tetragonal Pd<sub>3</sub>As (I-4, #82) by DFT-r2SCAN -> rigidity modulus 24 GPa, Young's modulus 70 GPa
Hf2Ta3Si4 (Pnma) by DFT-r2SCAN -> ρ<sub>calc</sub> 11.49 g/cm3, energy relative to competing phases 10 meV per atom, E<sub>coh</sub> 6.94 eV atom⁻¹, total DOS at the Fermi energy 0.33 per eV per atom
tetragonal NbO(AsO<sub>4</sub>) (P4/n, #85) by r2SCAN+rVV10 -> formation energy per atom -2.16 eV atom⁻¹
tetragonal Nb<sub>21</sub>S<sub>8</sub>(130) surface (I4/m, #87) by r2SCAN+rVV10 -> surface energy γ 2.01 J/m^2